glassy As39S61
functional: r2SCAN with HSE06's shift
remark: a learned potential made the glass; this method failed a lab check: Tauc gap, between like materials
calculated optical band gap Eg from the Tauc plot: 2.206 eV

glassy As25Se68Sn7
functional: r2SCAN+rVV10
remark: a learned potential made the glass
dens.: 4.506 g/cm³
modulus of elasticity: 15.214 GPa
⟨CN⟩: 2.407
bond length (mean): 2.453 Å
formation energy per atom: -0.076 eV atom⁻¹